We ran DFT-PBEsol on trigonal MnMgF₆ in #149 and found that its formation energy from the elements is -2.8 eV atom⁻¹.
We ran MACE-MPA-0 (machine-learned potential) on tetragonal AlAuSe₂ in #122 and found that its formation energy from the elements is -0.5 eV atom⁻¹.